the aqueous conversion of [Zn(C7H6N2)(OH)(H2O)2]⁺ (tetrahedral, singlet, ligand bound by 1 ring N, protonated at ring N) to [Zn(C7H5N2)(H2O)5]⁺ (octahedral, singlet, ligand bound by 1 ring N), balanced by liquid water; ligand, in any protonation state: benzimidazole | ωB97M-V/SMD//B3LYP-D4 with no outer waters (remark: not checked against measurements) | standard free energy change ΔG° at 25 °C 18.9 kJ mol⁻¹